| Crystal | System | Functional | Remark | Result |
|---|---|---|---|---|
| Ti-doped tetragonal ZrO$_2$ (P42/nmc) with 9.38% of the cation sites substituted | zero external stress, random alloy modelled by one Zr$_{29}$Ti$_3$O$_{64}$ SQS | r2SCAN+rVV10 | this method missed its lab check; the cell is held, and may deform if free | mean static k value at fixed strain 50.0; smallest principal static relative permittivity, strain-clamped 18.8; intermediate principal value of the clamped static dielectric tensor 63.1; highest principal static relative permittivity at constant strain 68.2 |
| perovskite-structured SrTiO$_3$ | (110) film clamped to the lattice of SrMoO3, space group Cc, pseudocubic axes a ≤ b, single domain at 0 K and fixed strain | DFT-LDA | the same calculation in r2SCAN+rVV10 missed its lab check; the cell is polar, so this may be a frozen ferroelectric's response; omits the quantum motion that keeps real SrTiO3 non-polar | average static permittivity ⟨ε$_s$⟩ 298; static relative permittivity along the film normal 261; ε$_a$(0) 388; static permittivity in the b direction 367; static permittivity parallel to the c axis 138 |